ScIrSn (P-62m)
functional: DFT (r2SCAN)
reflectance at a wavelength of 450 nm: 48 %
reflectance at a wavelength of 550 nm: 47 %
reflectance at a wavelength of 633 nm: 45 %
reflectance at a wavelength of 650 nm: 45 %

Ge7Si9 (P1)
functional: DFT (r2SCAN)
pressure coefficient of the band gap dE_g/dP: -16.3 meV/GPa
calculated volume deformation potential of the band gap aV: 1.41 eV
calculated volume deformation potential of the minimum direct band gap: 1.60 eV
bulk modulus (K): 86.1 GPa

C16H18BrNO4 (P2_1)
functional: r2SCAN+rVV10
per-atom electron population of the occupied N(2p) states: 1.9
normalized first moment of the occupied N 2p projected density of states about the VBM: -7.69 eV
per-atom electron population of the occupied Br(4p) states: 5.1
normalized first moment of the occupied Br 4p projected density of states about the VBM: -2.08 eV

MnRuRh6 (P4/mmm)
functional: DFT (r2SCAN)
maximum spin moment within an atomic sphere: 3.82 Bohr magnetons

La2PdAu (P21/m)
functional: DFT (r2SCAN)
reflectance at a wavelength of 450 nm: 41 %
reflectance at a wavelength of 550 nm: 46 %
reflectance at a wavelength of 633 nm: 53 %
reflectance at a wavelength of 650 nm: 54 %

Sr2Sb2Se5 (Ima2)
functional: r2SCAN+rVV10
per-atom electron population of the occupied Sb(5s) states: 1.8
normalized first moment of the occupied Sb 5s projected density of states about the VBM: -9.10 eV
per-atom electron population of the occupied Sb(5p) states: 2.6
per-atom electron population of the occupied Se(4p) states: 4.9
normalized first moment of the occupied Se 4p projected density of states about the VBM: -2.72 eV

MgZr5Zn6 (Immm)
functional: DFT (r2SCAN)
real part of the dielectric function at 633 nm: 1.9
imaginary part of the dielectric constant at a wavelength of 633 nm: 24

FrMnP (P4/nmm)
functional: r2SCAN+rVV10
maximum spin moment within an atomic sphere: 3.87 Bohr magnetons

WNi2Rh2 (C2/m)
functional: DFT (r2SCAN)
formation energy from the elements: -0.09 eV per atom

SrLa2TeO7 (P2_1/c)
functional: DFT (r2SCAN)
m* of holes at 13° from the a-axis: 4.8 mₑ
hole effective mass along the b axis: 5.8 mₑ
hole eff. mass (13° from ab-plane normal): 6.6 mₑ

V3BrCl7 (Cm)
functional: r2SCAN+U+rVV10
mean Bader atomic volume of vanadium: 10.0 Å3
mean Bader atomic volume of bromine: 30.1 Å3
mean Bader atomic volume of chlorine: 28.1 Å3

AlTaCl8 (Cmcm)
functional: r2SCAN+rVV10
distance between the nearest aluminum and chlorine atoms: 2.09 angstrom
distance between the nearest tantalum and chlorine atoms: 2.24 angstrom